DFT results

## AlCsI4 in P2_1/m, no. 11
r2SCAN+rVV10 results
volume: 44.7 Å³ per atom

## Os3RuMn in Pmma, no. 51
r2SCAN results
net moment: 0.00 μB per atom

## Y2NCl3 in C2/c, no. 15
r2SCAN results
net moment: 0.00 μB per atom

## Lu2TlPb2 in I4/mmm
r2SCAN results
volume: 27.7 Å³ per atom

## BiBaF6 in P1, no. 1
GW (G₀W₀@HSE06) results
computed band gap: 4.48 eV

## NaBe2N2 in I4/mcm
r2SCAN results
density: 2.19 g/cm³
energy above competing phases: 297 meV/atom
cohesive energy: 4.22 eV/atom
states at Fermi level: 0.25 per eV per atom

## AlSbOF4 in Cc, no. 9
r2SCAN results
net moment: 0.00 μB per atom

## Ru2La3N6 in I4/mmm, no. 139
r2SCAN results
shear modulus: 95.4 GPa
Young's modulus: 246 GPa

## AuNbS2 in P-6m2
r2SCAN results
density: 7.82 g/cm³
energy above competing phases: -42 meV/atom
cohesive energy: 4.89 eV/atom
states at Fermi level: 0.05 per eV per atom

## Mg(OH)2 in Cm
vdW-DF-cx results
energy above competing phases: 8 meV/atom

## Ta2CuO6 in Immm, no. 71
PBE results
volume: 12.1 Å³ per atom

## Pb2PO3F3 in Cc, no. 9
r2SCAN+rVV10 results
volume: 14.5 Å³ per atom

## Co2FeMn in Fm-3m, no. 225
r2SCAN results
shear modulus: 125 GPa
Young's modulus: 310 GPa

## N2H8S2O5 in P1, no. 1
r2SCAN+D4 results
density: 1.79 g/cm³
energy above competing phases: 160 meV/atom

## RbSCN in Pbcm
r2SCAN results
computed band gap: 4.62 eV

## CrO2F2 in Fmm2, no. 42
HSE06 results
computed band gap: 4.32 eV

## NbCuS2 in P6_3mc, no. 186
r2SCAN results
volume: 16.5 Å³ per atom

## Be3P4O13 in P1, no. 1
r2SCAN results
energy of formation: -2.54 eV per atom

## Ba2NiWO6 in Fm-3m
r2SCAN+U results
energy of formation: -2.62 eV per atom

## Co2Na5S4Br in I4mm, no. 107
r2SCAN results
density: 2.86 g/cm³
energy above competing phases: -5 meV/atom
cohesive energy: 3.46 eV/atom

## ScNaTeSe in P3m1, no. 156
r2SCAN+rVV10 results
energy of formation: -1.60 eV per atom

## MnYRbTe3 in Cmcm, no. 63
r2SCAN+rVV10 results
volume: 34.3 Å³ per atom

## 1T-ZrS2 in P-3m1
r2SCAN results
density: 3.58 g/cm³
energy above competing phases: -62 meV/atom
cohesive energy: 5.66 eV/atom
experiment: density 3.87 g/cm³ (C6 (CdI2 type), 298 K), cohesive energy 5.98 eV per atom (heats of formation)

## MnCl in P6_3/mmc, no. 194
r2SCAN+U results
energy of formation: -0.86 eV per atom